Calculated properties

Calculations on Cd-Te bond breaking by H3PO4(aq) in CdTe modeled as a Cd(OH)(H2O)2-TeH cluster (microsolvated by 3 extra waters, 1 mol/L etchant, metal binds the entering ligand first) with PBE0-D3(BJ)/SMD//B3LYP-D4 (remark: this method missed its lab check; a structure keeps a stray imaginary mode; includes the metal's uptake of water; the metal may hold too few waters) yield a free energy of the pre-reaction complex with respect to the isolated reactants at 25 °C of -50.3 kJ/mol, a Gibbs free energy change at 25 °C from the separated reactants to transition state 1 (Cd-O bond-forming step) of -37.8 kJ/mol, a ΔG(separated reactants → intermediate) at 25 °C, with the bond still intact and a new ligand other than water on the metal of -65.3 kJ/mol, a ΔG‡_TS2 vs. infinitely separated reactants, Cd-O formation with Cd-Te scission, 25 °C of 4.1 kJ/mol and a G_rel of the product complex (25 °C, reference: infinitely separated reactants) of -2.3 kJ/mol.
With LC-ωPBE-D3(BJ)/SMD//B3LYP-D4, we obtain for W-O bond breaking by NH3(aq) in WO3 modeled as a WO2(OH)-OWO2OH cluster (microsolvated by 3 extra waters, 1 mol/L etchant, metal binds the entering ligand first) (remark: this method missed its lab check; includes the metal's uptake of water; the metal may hold too few waters; forms with a further bridge, which can be much lower, were left out) a free energy of the pre-reaction complex with respect to the isolated reactants at 25 °C of -73.1 kJ/mol, a Gibbs free energy change at 25 °C from the separated reactants to transition state 1 (W-N bond-forming step) of -14.6 kJ/mol, a ΔG(separated reactants → intermediate) at 25 °C, with the bond still intact and a new ligand other than water on the metal of -60.3 kJ/mol and a Gibbs energy of the W–O cleavage transition state (TS2) at 25 °C measured from the reactants at infinite separation of -22.1 kJ/mol.
With LC-ωPBE-D3(BJ)/SMD//B3LYP-D4, we obtain for the aqueous cleavage of the Si-C bond of Si(OH)2-CH2 in the ring Si(OH)2CH2(SiH2CH2) (a cluster model of SiC or SiCO) by OH⁻ (explicit solvation by 3 further H2O, 1 mol dm⁻³ etchant, by an associative mechanism) (remark: this method missed its lab check) a free energy of the pre-reaction complex with respect to the isolated reactants at 25 °C of 4.5 kJ/mol, a Gibbs free energy change at 25 °C from the separated reactants to transition state 1 (Si-O bond-forming step) of 53.1 kJ/mol, a Gibbs energy of the addition intermediate at 25 °C measured from the isolated reactants of 35.9 kJ/mol, a ΔG of TS2 vs. separated reactants (Si–C cleavage + H transfer, 25 °C) of 56.9 kJ/mol and a G_rel of the product complex (25 °C, reference: infinitely separated reactants) of -161.7 kJ/mol.
Calculations on the H3O⁺-assisted aqueous reaction of H3PO4 with the low-k SiOCH model cluster Si(CH3)2(OH)-OSi(OH)3 that breaks the Si–O bond (3 more waters included explicitly, 1 mol dm⁻³ etchant with its components already associated, proceeds associatively) with ωB97M-V/C-PCM//B3LYP-D4 (remark: this method missed its lab check) yield a free energy of the pre-reaction complex with respect to the isolated reactants at 25 °C of 25.3 kJ/mol, a Gibbs free energy change at 25 °C from the separated reactants to transition state 1 (Si-O bond-forming step) of 54.1 kJ/mol, a Gibbs energy of the addition intermediate at 25 °C measured from the isolated reactants of 39.1 kJ/mol, a free energy at 25 °C of the transition state TS2 for Si–O cleavage with 2-fold H transfer relative to the reactants at infinite separation of 102.8 kJ/mol and a G_rel of the product complex (25 °C, reference: infinitely separated reactants) of 28.4 kJ/mol.
With LC-ωPBE-D3(BJ)/SMD//B3LYP-D4, we obtain for the aluminum silicate model compound Si(OH)3-OAl(OH)2(H2O) undergoing H3PO4-facilitated Si–O hydrolysis in water (explicit solvation by 3 further H2O, 1 mol dm⁻³ etchant, by an associative mechanism) (remark: this method missed its lab check; includes the metal's uptake of water; the metal may hold too few waters; forms with a further bridge, which can be much lower, were left out) a free energy of the pre-reaction complex with respect to the isolated reactants at 25 °C of -31.8 kJ/mol, a first transition-state free energy with respect to infinitely separated reactants (silicon–oxygen bond formation and hydrogen transfer, 25 °C) of 35.2 kJ/mol, a G(first intermediate, adduct) − G(separated reactants) at 25 °C of 30.7 kJ/mol, a G(INT2, adduct) − G(separated reactants) at 25 °C of 20.1 kJ/mol and a G(TS3, Si-O breaking) − ΣG(isolated reactants) at 25 °C of 29.6 kJ/mol.
With r²SCAN-D4/SMD//B3LYP-D4, we obtain for the aqueous cleavage of the Si-Si bond of Si(OH)3-Si(GeH3)3 (a cluster model of SiGe) by HF (3 further explicit waters, etchant at 1 mol/L, associative path) (remark: this method missed its lab check) a free energy of the pre-reaction complex with respect to the isolated reactants at 25 °C of 9.2 kJ/mol, a first transition-state free energy with respect to infinitely separated reactants (silicon–fluorine bond formation and hydrogen transfer, 25 °C) of 48.5 kJ/mol, a G(first intermediate, adduct) − G(separated reactants) at 25 °C of 29.3 kJ/mol, a Gibbs energy change from the separated reactants to transition state 2 (Si–Si bond scission) at 25 °C of 54.3 kJ/mol, a ΔG(IM2) relative to isolated reactants (bond cleaved, new group on central atom, T = 25 °C) of 28.2 kJ/mol and a G_rel of the 3rd TS (3 H transfers, T = 25 °C, separated reactants as reference) of 28.0 kJ/mol.
With ωB97M-V/SMD//B3LYP-D4, we obtain for water-induced Si–Ge bond scission in aqueous Si(OH)3-Ge(SiH3)3 (a molecular model of SiGe) (model with 3 extra explicit waters, reacting associatively in pure water) (remark: this method missed its lab check) a free energy of the pre-reaction complex with respect to the isolated reactants at 25 °C of 4.5 kJ/mol, a G(first intermediate, adduct) − G(separated reactants) at 25 °C of 56.5 kJ/mol, a G(TS2) − G(separated reactants) for Si–Ge bond breaking with H transfer at 25 °C of 64.6 kJ/mol, a ΔG(IM2) relative to isolated reactants (bond cleaved, new group on central atom, T = 25 °C) of 31.1 kJ/mol and a G_rel of the product complex (25 °C, reference: infinitely separated reactants) of -70.3 kJ/mol.
Calculations on the hydrolytic splitting of the Ge–Ge bond of the Ge model cluster Ge(OH)3-GeH3 in water with the help of NH3 (explicit solvation by 3 further H2O, 1 mol dm⁻³ etchant, by an associative mechanism) with PBE0-D3(BJ)/SMD//B3LYP-D4 (remark: this method missed its lab check) yield a free energy of the pre-reaction complex with respect to the isolated reactants at 25 °C of 17.1 kJ/mol, a first transition-state free energy with respect to infinitely separated reactants (germanium–oxygen bond formation and hydrogen transfer, 25 °C) of 44.4 kJ/mol, a G(first intermediate, adduct) − G(separated reactants) at 25 °C of 38.8 kJ/mol, a Gibbs energy change from the separated reactants to transition state 2 (Ge–Ge bond scission) at 25 °C of 97.9 kJ/mol, a ΔG(IM2) relative to isolated reactants (bond cleaved, new group on central atom, T = 25 °C) of 91.7 kJ/mol and a Gibbs free energy of TS3 (H transfer) relative to the separated reactants at 25 °C of 102.8 kJ/mol.
Calculations on aqueous H2O2/HCl oxidation of the Si-H bond, with Si(SiH3)2F-H as a cluster model of silicon (1 mol dm⁻³ preassociated etchant, 3 further water molecules treated explicitly, oxidation in more than one elementary step) with DLPNO-CCSD(T)/CBS//B3LYP-D4 plus ωB97M-V/SMD solvation (remark: this method missed its lab check) yield a free energy of the pre-reaction complex with respect to the isolated reactants at 25 °C of 15.0 kJ/mol, a Gibbs energy of the addition intermediate at 25 °C measured from the isolated reactants of 77.7 kJ/mol, a Gibbs free energy change from the free reactants to the second transition state (H–O bond forms as the Si–H and O–O bonds break) at 25 °C of 114.8 kJ/mol and a G_rel of the product complex (25 °C, reference: infinitely separated reactants) of -439.2 kJ/mol.
With LC-ωPBE-D3(BJ)/SMD//B3LYP-D4, we obtain for the aqueous cleavage of the In-O bond of In(OH)2(H2O)-OGa(OH)2(H2O) (a cluster model of an oxide of In, Ga, Zn or Sn, such as IGZO or ITO) by oxalic acid (microsolvated by 3 extra waters, 1 mol/L etchant, metal binds the entering ligand first) (remark: this method missed its lab check; includes the metal's uptake of water; the metal may hold too few waters; forms with a further bridge, which can be much lower, were left out) a free energy of the pre-reaction complex with respect to the isolated reactants at 25 °C of -68.6 kJ/mol, a first transition-state free energy with respect to infinitely separated reactants (indium–oxygen bond formation and hydrogen transfer, 25 °C) of -16.4 kJ/mol, a G_rel of the 1st intermediate (intact bond, new metal-bound group other than H2O, T = 25 °C, referenced to separated reactants) of -94.5 kJ/mol, a ΔG of TS2 vs. separated reactants (In–O formation, 25 °C) of -56.2 kJ/mol and a G(TS3, In-O breaking) − ΣG(isolated reactants) at 25 °C of -57.4 kJ/mol.
Calculations on Si–Ge oxidation by ClO⁻(aq) in SiGe modeled as the SiH2(OH)-GeH3 cluster (microsolvated by 3 additional waters, 1 mol/L etchant, concerted oxidation) with ωB97M-V/SMD//B3LYP-D4 (remark: this method missed its lab check) yield a free energy of the pre-reaction complex with respect to the isolated reactants at 25 °C of 17.5 kJ/mol, a Gibbs energy of the transition state relative to the separated reactants (Si-O forms, Ge-O forms, Si-Ge breaks and O-Cl breaks, 25 °C) of 33.8 kJ/mol and a G_rel of the product complex (25 °C, reference: infinitely separated reactants) of -427.2 kJ/mol.
Calculations on the aqueous reaction Si(OH)3-NH2 + HF2⁻ (Si–N scission, SiN_x cluster model) (explicit solvation by 6 further H2O, 1 mol dm⁻³ etchant, by an associative mechanism) with r²SCAN-D4/SMD//B3LYP-D4 (remark: this method missed its lab check) yield a free energy of the pre-reaction complex with respect to the isolated reactants at 25 °C of -11.3 kJ/mol, a Gibbs free energy change at 25 °C from the separated reactants to transition state 1 (Si-F bond-forming step) of 15.3 kJ/mol, a Gibbs energy of the addition intermediate at 25 °C measured from the isolated reactants of -33.1 kJ/mol, a Gibbs energy of the Si–N cleavage transition state (TS2) at 25 °C measured from the reactants at infinite separation of -24.3 kJ/mol and a G_rel of the product complex (25 °C, reference: infinitely separated reactants) of -55.0 kJ/mol.
With LC-ωPBE-D3(BJ)/SMD//B3LYP-D4, we obtain for Si–Ge oxidation by ClO⁻(aq) in SiGe modeled as the SiH3-GeH3 cluster (microsolvated by 3 additional waters, 1 mol/L etchant, concerted oxidation) (remark: this method missed its lab check) a free energy of the pre-reaction complex with respect to the isolated reactants at 25 °C of 27.5 kJ/mol, a Gibbs energy of the transition state relative to the separated reactants (Si-O forms, Ge-O forms, Si-Ge breaks and O-Cl breaks, 25 °C) of 84.4 kJ/mol and a G_rel of the product complex (25 °C, reference: infinitely separated reactants) of -377.7 kJ/mol.
Calculations on the oxidation of the Si–Ge bond in the SiGe cluster model SiH2(GeH3)-GeH3 by H2O2 in aqueous solution (1 M etchant, +6 explicit H2O, multi-step oxidation) with ωB97M-V/SMD//B3LYP-D4 (remark: this method missed its lab check) yield a free energy of the pre-reaction complex with respect to the isolated reactants at 25 °C of 28.3 kJ/mol, a Gibbs energy of the addition intermediate at 25 °C measured from the isolated reactants of 90.7 kJ/mol and a ΔG of the second saddle point relative to separated reactants, Ge-O bond formation, Si-Ge and O-O bond rupture, 3 H transfers, 25 °C of 124.8 kJ/mol.
Calculations on aqueous F⁻ attack on the Si-H bond of Si(SiH3)(OH)2-H, a cluster model of silicon, in the presence of NH4⁺ (3 more waters included explicitly, 1 mol dm⁻³ etchant with its components already associated, proceeds associatively) with LC-ωPBE-D3(BJ)/SMD//B3LYP-D4 (remark: this method missed its lab check) yield a free energy of the pre-reaction complex with respect to the isolated reactants at 25 °C of 15.1 kJ/mol, a Gibbs free energy change at 25 °C from the separated reactants to transition state 1 (Si-F bond-forming step) of 34.6 kJ/mol, a Gibbs energy of the addition intermediate at 25 °C measured from the isolated reactants of 29.1 kJ/mol, a relative Gibbs energy of TS2 (Si-H cleavage and H transfer, 25 °C, separated reactants = 0) of 72.1 kJ/mol and a G_rel of the product complex (25 °C, reference: infinitely separated reactants) of -56.6 kJ/mol.
Calculations on the aqueous reaction Si(OH)3-OH + HF (Si-O bond cleavage) (explicit solvation by 4 further H2O, 1 mol dm⁻³ etchant, by an associative mechanism) with ωB97M-V/C-PCM//B3LYP-D4 (remark: this method missed its lab check) yield a free energy of the pre-reaction complex with respect to the isolated reactants at 25 °C of 19.7 kJ/mol, a Gibbs free energy change at 25 °C from the separated reactants to transition state 1 (Si-F bond-forming step) of 68.0 kJ/mol, a G(first intermediate, adduct) − G(separated reactants) at 25 °C of 37.8 kJ/mol, a G(INT2, adduct) − G(separated reactants) at 25 °C of 17.6 kJ/mol, a G(TS3, Si-O breaking) − ΣG(isolated reactants) at 25 °C of 24.1 kJ/mol and a G_rel of the product complex (25 °C, reference: infinitely separated reactants) of -6.0 kJ/mol.
With r²SCAN-D4/SMD//B3LYP-D4, we obtain for the aqueous cleavage of the Si-Si bond of SiH(OH)-SiH2 in the ring SiH(OH)(SiH2)5 (a cluster model of amorphous silicon) by F⁻ (explicit solvation by 3 further H2O, 1 mol dm⁻³ etchant, by an associative mechanism) (remark: this method missed its lab check) a free energy of the pre-reaction complex with respect to the isolated reactants at 25 °C of 10.9 kJ/mol, a Gibbs free energy change at 25 °C from the separated reactants to transition state 1 (Si-F bond-forming step) of 38.5 kJ/mol, a G(first intermediate, adduct) − G(separated reactants) at 25 °C of 34.5 kJ/mol, a ΔG(IM2) relative to isolated reactants (bond cleaved, new group on central atom, T = 25 °C) of 34.4 kJ/mol, a Gibbs free energy of TS3 (H transfer) relative to the separated reactants at 25 °C of 29.6 kJ/mol and a G_rel of the product complex (25 °C, reference: infinitely separated reactants) of -52.7 kJ/mol.
Calculations on water-induced Ta–O bond scission in aqueous TaO(OH)2-OTaO(OH)2 (a molecular model of Ta2O5) (pure-water hydrolysis, 2 explicit water molecules added) with ωB97M-V/SMD//B3LYP-D4 (remark: this method missed its lab check; includes the metal's uptake of water; the metal may hold too few waters; forms with a further bridge, which can be much lower, were left out) yield a free energy of the pre-reaction complex with respect to the isolated reactants at 25 °C of -67.9 kJ/mol and a G_rel of the product complex (25 °C, reference: infinitely separated reactants) of -14.0 kJ/mol.
Calculations on the oxidation of the Si-Si bond in the silicon cluster model Si(SiH3)(OH)2-SiH3 by H2O2 in aqueous solution (no supplementary explicit waters, 1 mol·L⁻¹ etchant, one-step oxidation pathway) with ωB97M-V/C-PCM//B3LYP-D4 (remark: this method missed its lab check) yield a free energy of the pre-reaction complex with respect to the isolated reactants at 25 °C of 21.4 kJ/mol and a G_rel of the product complex (25 °C, reference: infinitely separated reactants) of -540.7 kJ/mol.
With r²SCAN-D4/SMD//B3LYP-D4, we obtain for the rupture of the Si–N linkage of Si(NHSiH3)(NH2)2–NHSiH3 (a molecular model of silicon nitride) by H3PO4 and H3O⁺ acting together in water (3 more waters included explicitly, 1 mol dm⁻³ etchant with its components already associated, proceeds associatively) (remark: this method missed its lab check) a free energy of the pre-reaction complex with respect to the isolated reactants at 25 °C of -25.6 kJ/mol, a Gibbs free energy change at 25 °C from the separated reactants to transition state 1 (Si-O bond-forming step) of -9.9 kJ/mol, a G(first intermediate, adduct) − G(separated reactants) at 25 °C of -83.3 kJ/mol, a G(TS2) − G(separated reactants) for H transfer at 25 °C of -58.2 kJ/mol, a G(INT2, adduct) − G(separated reactants) at 25 °C of -68.1 kJ/mol and a Gibbs free energy of TS3 (H transfer) relative to the separated reactants at 25 °C of -55.1 kJ/mol.
With ωB97M-V/C-PCM//B3LYP-D4, we obtain for the aqueous cleavage of the Si-B bond of SiH2(OH)-BH3⁻ (a cluster model of boron-doped silicon) by F⁻ with NH4⁺ (reactants plus 3 explicit H2O, preformed etchant complex conc. 1 M, direct non-adduct route) (remark: this method missed its lab check) a free energy of the pre-reaction complex with respect to the isolated reactants at 25 °C of 18.3 kJ/mol, a ΔG(TS1) relative to reactants at infinite separation, 2 H transfers, 25 °C of 117.7 kJ/mol, a Gibbs free energy of the first intermediate (bond intact) relative to the separated reactants at 25 °C of 53.0 kJ/mol, a G(TS2, 2 H transfers) − G(separated reactants) at 25 °C of 70.1 kJ/mol, a Gibbs energy of the second intermediate relative to the separated reactants, with the bond intact, 25 °C of 51.3 kJ/mol and a Gibbs energy of the third transition state relative to the separated reactants (Si-F forms and Si-B breaks, 25 °C) of 63.2 kJ/mol.
With ωB97M-V/SMD//B3LYP-D4, we obtain for the In-P hydrolysis step in acidic wet etching of InP (modeled by the In(OH)2(H2O)-PH2 cluster) with aqueous H3O⁺ (microsolvated by 6 additional H2O, c(etchant) = 1 mol/L, bond hydrolysis) (remark: this method missed its lab check; includes the metal's uptake of water; the metal may hold too few waters) a free energy of the pre-reaction complex with respect to the isolated reactants at 25 °C of -50.6 kJ/mol, a TS1 Gibbs energy minus the sum of the isolated reactant Gibbs energies (H transfer, T = 25 °C) of 37.4 kJ/mol, a Gibbs energy of the reaction intermediate referenced to the infinitely separated reactants (bond still intact, nothing newly coordinated to the metal except water, 25 °C) of -26.9 kJ/mol and a G_rel of the product complex (25 °C, reference: infinitely separated reactants) of -33.4 kJ/mol.
With r²SCAN-D4/SMD//B3LYP-D4, we obtain for the aqueous oxidation of the Si-Ge bond of SiH2(GeH3)-GeH3 (a cluster model of SiGe) by Cl2 (3 further explicit waters, etchant at 1 mol/L, one-step oxidation) (remark: this method missed its lab check) a free energy of the pre-reaction complex with respect to the isolated reactants at 25 °C of 29.4 kJ/mol, a transition-state free energy relative to infinitely separated reactants at 25 °C (Si–Cl and Ge–Cl bonds form as Si–Ge and Cl–Cl bonds break) of 68.4 kJ/mol and a G_rel of the product complex (25 °C, reference: infinitely separated reactants) of -306.8 kJ/mol.
With LC-ωPBE-D3(BJ)/SMD//B3LYP-D4, we obtain for In-P bond breaking by HF(aq) in InP modeled as an In(OH)2(H2O)-PH2 cluster (microsolvated by 6 extra waters, 1 mol/L etchant, metal binds the entering ligand first) (remark: this method missed its lab check; includes the metal's uptake of water; the metal may hold too few waters) a free energy of the pre-reaction complex with respect to the isolated reactants at 25 °C of -33.3 kJ/mol, a TS1 Gibbs energy minus the sum of the isolated reactant Gibbs energies (H transfer, T = 25 °C) of 26.9 kJ/mol, a relative Gibbs free energy of INT1 vs. separated reactants (bond intact, no new non-water group on the metal, 25 °C) of -4.4 kJ/mol, a ΔG‡_TS2 vs. infinitely separated reactants, In-F formation with In-O scission, 25 °C of 21.4 kJ/mol, a Gibbs free energy of the second intermediate (bond intact, new non-water ligand on the metal) relative to the separated reactants at 25 °C of -18.6 kJ/mol and a G_rel of the product complex (25 °C, reference: infinitely separated reactants) of -17.2 kJ/mol.
Calculations on aqueous Si-Ge scission with NH2O⁻ as the etching species (SiH(GeH3)2-GeH3 cluster for SiGe) (explicit solvation by 3 further H2O, 1 mol dm⁻³ etchant, by an associative mechanism) with r²SCAN-D4/SMD//B3LYP-D4 (remark: this method missed its lab check) yield a free energy of the pre-reaction complex with respect to the isolated reactants at 25 °C of 27.3 kJ/mol, a G(first intermediate, adduct) − G(separated reactants) at 25 °C of 6.8 kJ/mol, a ΔG(IM2) relative to isolated reactants (bond cleaved, new group on central atom, T = 25 °C) of 31.3 kJ/mol, a Gibbs free energy of TS3 (H transfer) relative to the separated reactants at 25 °C of 61.3 kJ/mol and a G_rel of the product complex (25 °C, reference: infinitely separated reactants) of -35.0 kJ/mol.
With DLPNO-CCSD(T)/CBS//B3LYP-D4 plus ωB97M-V/SMD solvation, we obtain for the aqueous oxidation of the Si-Si bond of SiH(SiH3)(OH)-SiH3 (a cluster model of silicon) by ClO⁻ (3 further explicit waters, etchant at 1 mol/L, one-step oxidation) (remark: this method missed its lab check) a free energy of the pre-reaction complex with respect to the isolated reactants at 25 °C of 15.5 kJ/mol, a Gibbs energy of the transition state relative to the separated reactants (2 Si-O bonds form, Si-Si breaks and O-Cl breaks, 25 °C) of 42.7 kJ/mol and a G_rel of the product complex (25 °C, reference: infinitely separated reactants) of -490.1 kJ/mol.
Calculations on the aqueous reaction Si(NH2)2(OH)-NHSiH3 + OH⁻ (Si–N scission, SiN_x cluster model) (explicit solvation by 2 further H2O, 1 mol dm⁻³ etchant, by an associative mechanism) with ωB97M-V/SMD//B3LYP-D4 (remark: this method missed its lab check) yield a free energy of the pre-reaction complex with respect to the isolated reactants at 25 °C of -4.2 kJ/mol, a first transition-state free energy with respect to infinitely separated reactants (silicon–oxygen bond formation and hydrogen transfer, 25 °C) of 56.7 kJ/mol, a Gibbs energy of the addition intermediate at 25 °C measured from the isolated reactants of 16.3 kJ/mol, a free energy at 25 °C of the transition state TS2 for Si–N cleavage with 2-fold H transfer relative to the reactants at infinite separation of 51.8 kJ/mol and a G_rel of the product complex (25 °C, reference: infinitely separated reactants) of -30.6 kJ/mol.
With PBE0-D3(BJ)/SMD//B3LYP-D4, we obtain for the aqueous oxidation of the Ge-Ge bond of Ge(GeH3)(SiH3)(OH)-GeH3 (a cluster model of SiGe) by H2O2 (3 further explicit waters, etchant at 1 mol/L, one-step oxidation) (remark: this method missed its lab check) a free energy of the pre-reaction complex with respect to the isolated reactants at 25 °C of 16.7 kJ/mol, a ΔG_TS relative to separated reactants, 2 Ge-O bond formations, Ge-Ge scission and O-O scission, 25 °C of 141.4 kJ/mol and a G_rel of the product complex (25 °C, reference: infinitely separated reactants) of -335.8 kJ/mol.
Calculations on the aqueous cleavage of the Ge-O bond of GeF3-OSi(OH)3 (a cluster model of a silicate of Ge) by HCl (3 further explicit waters, etchant at 1 mol/L, its parts already together, associative path) with ωB97M-V/SMD//B3LYP-D4 (remark: this method missed its lab check) yield a free energy of the pre-reaction complex with respect to the isolated reactants at 25 °C of 15.4 kJ/mol, a G(first intermediate, adduct) − G(separated reactants) at 25 °C of -36.2 kJ/mol, a ΔG of TS2 vs. separated reactants (Ge–O formation, 25 °C) of -19.4 kJ/mol, a G(INT2, adduct) − G(separated reactants) at 25 °C of -33.8 kJ/mol, a free energy of adduct intermediate IM3 with respect to the isolated reactants at 25 °C of -41.2 kJ/mol and a G(INT4, adduct) − G(separated reactants) at 25 °C of -21.2 kJ/mol.
With LC-ωPBE-D3(BJ)/SMD//B3LYP-D4, we obtain for the aqueous cleavage of the Zn-O bond of Zn(OH)(H2O)2-OIn(OH)2(H2O) (a cluster model of an oxide of In, Ga, Zn or Sn, such as IGZO or ITO) by H2O2 (keeping its O-O bond) (microsolvated by 3 extra waters, 1 mol/L etchant, metal binds the entering ligand first) (remark: this method missed its lab check; includes the metal's uptake of water; the metal may hold too few waters; forms with a further bridge, which can be much lower, were left out) a free energy of the pre-reaction complex with respect to the isolated reactants at 25 °C of -4.3 kJ/mol, a Gibbs free energy change at 25 °C from the separated reactants to transition state 1 (Zn-O bond-forming step) of 8.8 kJ/mol, a G_rel of the 1st intermediate (intact bond, new metal-bound group other than H2O, T = 25 °C, referenced to separated reactants) of 1.0 kJ/mol, a G(TS2) − G(separated reactants) for H transfer at 25 °C of 8.0 kJ/mol, a Gibbs free energy of the second intermediate (bond intact, new non-water ligand on the metal) relative to the separated reactants at 25 °C of 0.9 kJ/mol and a G(TS3, Zn-O breaking) − ΣG(isolated reactants) at 25 °C of 29.4 kJ/mol.
With r²SCAN-D4/SMD//B3LYP-D4, we obtain for the breaking of the P–O linkage by HF in water for phosphosilicate glass modeled as the PO(OH)2-OSi(OH)3 cluster (explicit solvation by 3 further H2O, 1 mol dm⁻³ etchant, by an associative mechanism) (remark: this method missed its lab check) a free energy of the pre-reaction complex with respect to the isolated reactants at 25 °C of -22.3 kJ/mol.
Calculations on Zr-O bond breaking by H2O2(aq), without O-O scission, in ZrO2 modeled as a Zr(OH)2F-OZr(OH)3 cluster (microsolvated by 3 extra waters, 1 mol/L etchant, metal binds the entering ligand first) with ωB97M-V/SMD//B3LYP-D4 (remark: this method missed its lab check; includes the metal's uptake of water; the metal may hold too few waters; forms with a further bridge, which can be much lower, were left out) yield a free energy of the pre-reaction complex with respect to the isolated reactants at 25 °C of -74.7 kJ/mol, a Gibbs free energy change at 25 °C from the separated reactants to transition state 1 (Zr-O bond-forming step) of -56.2 kJ/mol, a G_rel of the 1st intermediate (intact bond, new metal-bound group other than H2O, T = 25 °C, referenced to separated reactants) of -83.8 kJ/mol, a G(TS2) − G(separated reactants) for H transfer at 25 °C of -69.8 kJ/mol and a G(INT3) − G(separated reactants) at 25 °C with the bond intact and a new non-water group bound to the metal of -100.1 kJ/mol.